Simulation summary

## orthorhombic Cs2LiAgBr2Cl2 [Pmm2, #25]
DFT-PBEsol results
formation energy: -1.53 eV/atom

## La2SiO2 [I4/mmm]
DFT-r2SCAN results
formation energy: -2.48 eV/atom

## rhombohedral Sb2S2Se [R3m, #160]
rev-vdW-DF2 results
formation energy: -0.33 eV/atom

## monoclinic Zr4Pt4SiGe3 [Pm, #6]
DFT-PBEsol results
formation energy: -1.11 eV/atom

## trigonal MgCd4Zn3Te8 [P3m1, #156]
DFT-HSE06 results
formation energy: -0.63 eV/atom

## tetragonal TiCo4Al5 [P4/mmm, #123]
DFT-HSE06 results
remark: doubtful: it includes the strain energy of another functional's geometry
formation energy: -0.46 eV/atom

## rhombohedral Au3NbS3Se [R3m, #160]
DFT-HSE06 results
formation energy: -0.43 eV/atom

## orthorhombic CoNi5Ge3 [Amm2, #38]
DFT-r2SCAN results
remark: doubtful
formation energy: -0.20 eV/atom

## pre-perovskite PbTiO3 [I4/m]
DFT-r2SCAN results
formation energy: -2.58 eV/atom
measured: PbTiO3 (macedonite, P4mm): formation enthalpy -1198.7 kJ/mol (298.15 K)

## triclinic C8H24Cl2AuN4O8 [P-1, #2]
r2SCAN+D3(BJ) results
formation energy: -0.19 eV/atom

## orthorhombic ordered Sn0.25Ge0.75S [Pmmm, #47]
MACE-MPA-0 (machine-learned potential) results
formation energy: -0.24 eV/atom

## NaSbO3 [Cmcm]
DFT-PBEsol results
formation energy: -1.65 eV/atom

## tetragonal VRuCoGa [P4mm, #99]
AM05 results
remark: doubtful: it includes the strain energy of another functional's geometry
formation energy: -0.33 eV/atom

## tetragonal Hg4Ag5 [I4/mmm, #139]
SevenNet-0 (machine-learned potential) results
formation energy: 0.06 eV/atom

## cubic GaFe [Pm-3m, #221]
MACE-MPA-0 (machine-learned potential) results
formation energy: -0.06 eV/atom

## orthorhombic ordered Ba0.25Ca0.75Te [Cmmm, #65]
DFT-r2SCAN results
formation energy: -1.94 eV/atom

## tetragonal IrCo2Ni [I4/mmm, #139]
DFT-PBEsol results
formation energy: 0.03 eV/atom

## Nb2Co3NiSi4 [P-4m2]
DFT-r2SCAN results
formation energy: -0.52 eV/atom

## tetragonal Cs2SnBr4I2 [I4/mmm, #139]
BEEF-vdW results
formation energy: -1.37 eV/atom

## tetragonal YScSb [P4/nmm, #129]
r2SCAN+rVV10 results
remark: doubtful: it includes the strain energy of another functional's geometry
formation energy: -1.03 eV/atom

## Zr4RuAlC2 [P-6m2]
MS1 results
formation energy: -0.60 eV/atom

## tetragonal Sc5Bi4Se [I4/m, #87]
SOGGA results
remark: doubtful: it includes the strain energy of another functional's geometry
formation energy: -0.87 eV/atom

## tetragonal CeLaCd3Pb3 [P-4m2, #115]
SevenNet-0 (machine-learned potential) results
formation energy: -0.35 eV/atom

## hexagonal Nb2Mn3Pd [P6_3/mmc, #194]
DFT-PBEsol results
formation energy: -0.19 eV/atom